Simulation summary

At the SevenNet-l3i5 (machine-learned potential) level, Cd2ReDy4Li [R-3m] shows a bulk elastic modulus of 51 GPa. At the DFT (PBEsol) level, NbTaNa2O6 [P4/mmm] shows a bulk elastic modulus of 201 GPa. According to GFN1-xTB (tight binding), MoWSe4 [P-3m1] has a bulk elastic modulus of 50 GPa. In the lab, Sn (I41/amd) shows a bulk modulus of 52 GPa (commercial purity). According to WC, Sn [Pm-3m] has a bulk elastic modulus of 55 GPa.